Sr2TiZrO6 (space group P4/mmm), on the lattice of Sr2HfZrO6; PW91; computed E_gap: 1.58 eV
Ti₂GaAl (space group No. 47); DFT-PBE; lattice parameter a: 2.825 Å; lattice parameter b: 4.030 Å; unit-cell parameter c: 5.627 Å; mass per unit volume: 4.989 g/cc; average nearest-neighbour interatomic distance: 2.810 Å; minimum first-shell coordination distance d_min of Ga: 2.813 Å
RuNiAl₂ (space group No. 123); PET-OMat-S (machine-learned potential); enthalpy of formation: -0.69 eV atom⁻¹
TiTaAl2 (space group P3m1), +2.4% biaxial strain in the (0001) plane; DFT-PBE (remark: doubtful: the average over energy may be far from the value at the Fermi level itself, and can even change the other way); average DOS within approximately ±0.4 eV of the Fermi level: 0.848 states/eV per atom
TiSiC₂ (space group No. 156), +0.75% isotropic strain within the (0001) plane; r2SCAN+rVV10; m_h* (harmonic average over directions): 0.367 m_0; E_strain: 1.216 meV/atom; ⟨σ_∥⟩ (tension positive): 2.349 GPa
ZrTaSi₂ (space group No. 47); PET-OMAD-S (machine-learned potential); G_H: 54.06 GPa; Young's modulus E in the Hill approximation: 145.2 GPa; ν_VRH: 0.343; isotropic aggregate V_P: 5.228 km/s; polycrystalline shear wave velocity: 2.554 km/s; elastic-constant Debye temperature T_D: 335.9 K
cubic BaTiO3 (space group Pm-3m); DFT-PBEsol; wavenumber of the lowest-lying optical phonon at the Brillouin zone centre (negative if imaginary): -197.5 1/cm
GeSi₂O₆ (space group No. 5), -2% isotropic strain within the (001) plane; PET-MAD-S 1.6 (machine-learned potential); E_strain: 2.805 meV/atom; ⟨σ_∥⟩ (tension positive): -1.774 GPa
V2PdNiSi2 (space group R3m); PET-OMat-S (machine-learned potential) (remark: without LO-TO splitting); highest Γ-point phonon frequency: 331 1/cm
ScZnInO4 (space group R3m), -2.4% uniaxial strain along [11-20]; DFT-PBEsol; computed E_gap: 1.75 eV
BaCaSn₂O₆ (space group No. 38); rigid-ion Morse (force field); mean atomic volume: 13.5 Å³/atom
Sc₂ZnSiO₆ (space group No. 187); hybrid DFT (HSE06); computed E_gap: 1.97 eV
GeSi₃ (space group No. 160); PET-OMat-S (machine-learned potential); wavenumber of the lowest-lying optical phonon at the Brillouin zone centre (negative if imaginary): 95.04 1/cm
Mn₂PtPd₃Ni₆ (space group No. 25); DFT-PBE; lattice parameter a: 3.686 Å; lattice parameter b: 3.735 Å; unit-cell parameter c: 11.29 Å; mass per unit volume: 10.44 g/cc; average nearest-neighbour interatomic distance: 2.578 Å
BiVS₄ (space group No. 187), NM calculation; PBE+D3(BJ); mean atomic volume: 19.5 Å³/atom
RuCoAl₂ (space group No. 139); MACE-MPA-0 (machine-learned potential); wavenumber of the lowest-lying optical phonon at the Brillouin zone centre (negative if imaginary): 156.7 1/cm
Li3SI (space group R3); DFT-PBE; effective mass of electrons: 0.35 m_0
TlInV₂O₆ (space group No. 148), R3̄-type order, 100% pairs of dissimilar atoms; DFT-PBEsol; mean atomic volume: 23.6 Å³/atom
ytterbium (space group No. 194); PBEsol+SOC (remark: doubtful); average DOS within approximately ±0.2 eV of the Fermi level: 3.660 states/eV per atom
GaIn₅P₃As₃ (space group No. 156); DFT-PBEsol; c44: 25.08 GPa; ν_VRH: 0.291; empirically estimated Vickers hardness: 4.524 GPa; isotropic aggregate V_P: 4.444 km/s; polycrystalline shear wave velocity: 2.414 km/s; elastic-constant Debye temperature T_D: 271.1 K
IrCo₂Pt (space group No. 119); DFT-PBEsol; net magnetization: 0.76 μB per atom
WMoS₂Se₂ (space group No. 187); PBE+D3(BJ); bulk modulus: 60 GPa
bcc niobium; DFT-PBEsol; lattice parameter a: 3.271 Å; mass per unit volume: 8.820 g/cc; average nearest-neighbour interatomic distance: 2.832 Å; minimum first-shell coordination distance d_min of Nb: 2.832 Å; longest Nb bond length in the first coordination shell: 2.832 Å; vs lab value: a = 3.3 Å (293 K, X-ray diffraction), density = 8.6 g/cm³ (bcc, 293 K)
WO3 (space group P4/nmm), at 8 GPa; DFT-PBEsol; computed E_gap: 0.62 eV; vs lab value: WO3 (P21/c) at ambient pressure: band gap = 2.62 eV
Pb4C3Ge (space group P-4m2), +2% biaxial strain in the (001) plane; DFT (r2SCAN); mean atomic volume: 22.2 Å³/atom
Cd₂InGaAl₂O₈ (space group No. 6); MACE-MPA-0 (machine-learned potential); mean atomic volume: 12.0 Å³/atom
BiSbSe3, sheet, +1.2% biaxial strain in its plane; DFT-PBEsol; E_strain: 2.168 meV/atom; average in-plane stress (tensile positive): 1.029 N/m
CaFe₂F₈ (space group No. 97); PBE+U; mean atomic volume: 13.6 Å³/atom
LiMgAuSn (space group No. 216); DFT-PBEsol; c44: 43.86 GPa; ν_VRH: 0.373
Al₂PN (space group No. 115), under 2 GPa; DFT-PBE (remark: without LO-TO splitting); highest Γ-point phonon frequency: 525 1/cm
MgCrVO₅ (space group No. 15); DFT (r2SCAN); net magnetization: 0.38 μB per atom
TaMoSTe₃ (space group No. 156), -2.4% [11̄00] uniaxial strain; rev-vdW-DF2; lattice parameter a: 3.453 Å; unit-cell parameter c: 13.66 Å; mass per unit volume: 8.019 g/cc; average nearest-neighbour interatomic distance: 2.640 Å; minimum first-shell coordination distance d_min of S: 2.457 Å; longest S bond length in the first coordination shell: 2.485 Å